Simulation summary

Within Stillinger-Weber (force field), Cd4Se3S (space group P-43m) is found to have a volume of 26.9 Å³/atom.